Calculated properties

r2SCAN+rVV10 gives a-Sn0.6Ga0.31W0.09O1.94 (remark: a learned potential made the glass) a Cahill–Pohl κ_min at 300 K of 0.97 W/(m·K), a high-temperature limit of the Cahill-Pohl minimum thermal conductivity of 1.1 W/(m·K), a longitudinal elastic wave speed of 5.20 km/s and a transverse acoustic velocity of 2.71 km/s.